DFT results

compound & space group & case & theory & remark & result & measured \\
\hline
tetragonal LaCu$_2$BiO$_2$Te$_2$ & P4mm & - & HSE06 & - & theoretical width of the largest electronic gap close to E$_F$ 0.684 eV; theoretical energy of the lowest unoccupied state relative to the highest occupied state 0.684 eV & - \\
In5AlP3Sb3 & Cm & neutral P-on-In antisite (site 3 of 5), 36-atom cell & HISS & doubtful: the k-mesh, or the interpolation on it, may be too coarse & theoretical width of the largest electronic gap close to E$_F$ 0.908 eV; theoretical energy of the lowest unoccupied state relative to the highest occupied state 0.908 eV & - \\
Zn2SeTe & P3m1 & - & HSE06 & - & theoretical width of the largest electronic gap close to E$_F$ 1.428 eV; theoretical energy of the lowest unoccupied state relative to the highest occupied state 1.428 eV & ZnSe0.5Te0.5 (alloy, F-43m): band gap 2.12 eV \\
monoclinic LiPbBr$_3$ & P2$_1$/m & Cu on the Pb site (CuPb), 1/6 substitution & HSE06 & - & theoretical width of the largest electronic gap close to E$_F$ 2.036 eV; theoretical energy of the lowest unoccupied state relative to the highest occupied state 1.883 eV; total magnetization of the cell 1 μB; highest spin moment of any atom 0.587 μB & - \\
chalcopyrite AgGaS$_2$ & I$\bar{4}$2d & Sb on the Ga site (SbGa), 1/8 substitution & DD-r2SCANH & - & theoretical width of the largest electronic gap close to E$_F$ 1.913 eV; theoretical energy of the lowest unoccupied state relative to the highest occupied state 1.913 eV & undoped AgGaS2 (I-42d): band gap 2.76 eV (298 K) \\
trigonal HgZn$_2$SSe$_2$ & P3m1 & neutral S-on-Se antisite (SSe) (next to 3 Hg and 1 Zn), 24 atoms per supercell & DD-r2SCANH+SOC & - & theoretical width of the largest electronic gap close to E$_F$ 1.226 eV; theoretical energy of the lowest unoccupied state relative to the highest occupied state 1.226 eV & - \\
orthorhombic ordered CdS$_{0.5}$Se$_{0.5}$ & I2$_1$2$_1$2$_1$ & neutral S vacancy (VS) (site 1 of 2), 32 atoms per supercell & r2SCAN & - & theoretical width of the largest electronic gap close to E$_F$ 1.643 eV; theoretical energy of the lowest unoccupied state relative to the highest occupied state 1.643 eV & - \\
NaInSeTe & Cc & neutral Se vacancy, 32-atom cell & HSE06 & - & theoretical width of the largest electronic gap close to E$_F$ 2.181 eV; theoretical energy of the lowest unoccupied state relative to the highest occupied state 2.181 eV & - \\